DFT results

PET-MAD-S 1.6 (machine-learned potential) run on Pt2Zr [Immm, no. 71] finished: Hill shear modulus = 50.48 GPa, Hill-averaged Young's modulus = 137.1 GPa, Hill-averaged Poisson ratio = 0.358
PET-OMat-S (machine-learned potential) run on BaCo2C2 [I4/mmm] finished: Hill shear modulus = 80.67 GPa, Hill-averaged Young's modulus = 196.7 GPa, elastic tensor component C11 = 279.1 GPa, elastic tensor component C12 = 85.25 GPa, elastic tensor component C13 = 40.46 GPa, elastic tensor component C33 = 190.6 GPa
PET-MAD-S 1.6 (machine-learned potential) run on Al2C4Nb3Ti3 [P-3m1, no. 164] finished: Hill shear modulus = 123.9 GPa, Hill-averaged Young's modulus = 300.9 GPa, elastic tensor component C11 = 336.8 GPa, elastic tensor component C12 = 94.12 GPa, elastic tensor component C13 = 105.4 GPa, elastic tensor component C33 = 300.3 GPa
MACE-MPA-0 (machine-learned potential) run on HfRuIrSi2 [I-4m2] finished: Hill shear modulus = 81.40 GPa, Hill-averaged Young's modulus = 218.5 GPa, elastic tensor component C11 = 333.8 GPa, elastic tensor component C12 = 173.3 GPa, elastic tensor component C13 = 170.2 GPa, elastic tensor component C33 = 383.6 GPa